Calculated properties

[HSE06] Pt4NiAg (P4/mmm), (110)-oriented surface, 3.9 Å film (remark: doubtful): work function = 5.27 eV
[r2SCAN+D3(BJ)-ATM] barium metaniobate (Pbam), (100)-oriented surface, 9.1 Å film: ionization potential = 6.14 eV
[HSE06] rutile vanadium(IV) oxide, Mo_V center, 1 in 8: net spin moment of the cell = 9 μB, largest spin moment on one atom = 1.478 μB
[HSE12s] Ta2Mo3 (P4/mmm), (101)-oriented surface, 12.5 Å film: density of states within about 0.2 eV of the Fermi level = 0.622 states/eV per atom
[PBEsol] La2Ag3Zn4In (P-4m2), neutral La_Zn center (site 1 of 3), 30-atom cell, from the pure elements: formation energy = 0.92 eV
[PBEsol] Ni3Sn2 (R-3m): volume = 15.1 Å³/atom
[r2SCAN] LiMgCl2Br (P21/m): electron effective mass = 0.38 m_e
[PBEsol] Mg4Zn4S5Te3 (P3m1), P substituting for S (site 3 of 5), 1 in 15: substitution energy = 1.78 eV
[SevenNet-l3i5 (machine-learned potential)] Sc3PdSn2 (P4/mmm): elastic constant C44 = 11.71 GPa, Poisson's ratio (Hill average) = 0.412, longitudinal speed of sound in a polycrystal = 3.866 km/s, transverse speed of sound in a polycrystal = 1.498 km/s, elastic Debye temperature = 181.8 K
[r2SCAN] A15 Nb3Te, P_Te center, 1 in 8: lattice constant a = 5.243 Å, mean distance from the doped site to its 12 nearest neighbours = 2.862 Å, change in volume per atom = -1.487 %
[r2SCAN+D3(BJ)-ATM] Sr2Mg6Zn3 (P-62m), (10-10)-oriented surface, 22.1 Å film: work function = 3.24 eV
[r2SCAN] Hf2CrIn (P4/mmm), neutral Cr vacancy, 32-atom cell, from the pure elements: formation energy = 0.90 eV
[r2SCAN] Nb2Co3Zn2 (R-3m), (0001) surface, 12.6 Å film: magnetic moment = 0.15 μB/atom
[r2SCAN+D3(BJ)-ATM] VBr2I (Cmcm), neutral v_Br center, 32-atom cell: density of states within about 0.4 eV of the Fermi level = 0.398 states/eV per atom, spin polarisation near the Fermi level = 99.68 %, net spin moment of the cell = 17 μB, largest spin moment on one atom = 2.124 μB
[HSE06] AlBN2 (P-4m2), (100)-oriented surface, 12.6 Å film: computed band gap = 3.62 eV
[r2SCAN+SOC] TiW2 (I4/mmm), (001) surface, 4.7 Å film: work function = 3.71 eV